DFT results

crystal & case & functional & remark & initial-state ΔBE(O 1s) vs. the O mean in the defect-free film [eV] & initial-state O 1s core-level shift (CLS) from the same atom's binding energy in the pristine structure [eV] \\
\hline
amorphous InGaZnO$_{4}$ generated with a cooling rate of 270 K/ps & O atom (bonded to 1 In, 2 Ga and 1 Zn; 3.89 Å from the defect) at interstitial H (charge +1; as a hydroxyl; nearest metals Zn at 2.5 Å, Ga at 2.6 Å, In at 2.6 Å, Zn at 2.9 Å and In at 3.1 Å) & r²SCAN & not checked against measurements; a learned potential made the glass; without the cell's charged background, about 0.2 eV higher per unit of positive charge; with the core hole its sign may differ & 0.21 & -0.08 \\